DFT results

Calculations on tetragonal LaNi2B2C (No. 139) with r²SCAN, with independent particles yield a k_film(248 nm) of 1.49 and a refractive index n of the film at 248 nm of 2.00.
With r²SCAN+rVV10 with the gap of HSE06, with independent particles, we obtain for monoclinic KGaTe2 (No. 5) a k_film(248 nm) of 1.44 and a refractive index n of the film at 248 nm of 2.86.
Calculations on Cu4Co3AlO8 (R-3m) with r²SCAN+U with the gap of HSE06, with independent particles yield a k_film(248 nm) of 1.62 and a refractive index n of the film at 248 nm of 2.78.
Calculations on monoclinic BaBi3O4SeI (No. 6) with r²SCAN with the gap of HSE06, with independent particles yield a k_film(248 nm) of 1.56 and a refractive index n of the film at 248 nm of 2.83.
Calculations on triclinic V2Mo2O11 (No. 2) with r²SCAN+U with the gap of HSE06, with independent particles yield a k_film(248 nm) of 1.46 and a refractive index n of the film at 248 nm of 2.87.
With r²SCAN+U with the gap of HSE06, with independent particles, we obtain for triclinic ordered W0.5Mo0.5O3 (No. 2) a k_film(248 nm) of 1.56 and a refractive index n of the film at 248 nm of 2.81.
Calculations on orthorhombic CdTiN2 (No. 33) with r²SCAN with the gap of HSE06, with independent particles yield a k_film(248 nm) of 1.54 and a refractive index n of the film at 248 nm of 2.97.
With r²SCAN with the gap of HSE06, with independent particles, we obtain for monoclinic Pb6ZrO8 (No. 14) a k_film(248 nm) of 1.57 and a refractive index n of the film at 248 nm of 2.72.
With r²SCAN+U with the gap of HSE06, with independent particles, we obtain for rhombohedral AgVO3 (No. 161) a k_film(248 nm) of 0.67 and a refractive index n of the film at 248 nm of 2.48.
With r²SCAN+U with the gap of HSE06, with independent particles, we obtain for Bi2MoO6 (Pca21) a k_film(248 nm) of 0.95 and a refractive index n of the film at 248 nm of 3.10.
With r²SCAN+U with the gap of HSE06, with independent particles, we obtain for monoclinic La2NiIrO6 (No. 14) a k_film(248 nm) of 0.30 and a refractive index n of the film at 248 nm of 2.47.
Calculations on orthorhombic MgRuAlB6 (No. 55) with r²SCAN, with independent particles yield a k_film(248 nm) of 2.29 and a refractive index n of the film at 248 nm of 2.52.